First-principles data

Na$_{2}$SnICl$_{3}$ in Amm2 by GGA-PBEsol -> mean distance from Cl to its 4 nearest neighbours 2.852 Å